DFT results

otherwise H-covered Si(110), reaction GeH3SiH3(g) → GeH2SiH3* + H* (dissociative adsorption) at two bonded surface atoms (bare Si and bare Si), 1.25 nm² cell by r2SCAN+rVV10 → newly formed Ge–Si bond distance in the final state 2.40 Å, newly formed H–Si bond distance in the final state 1.50 Å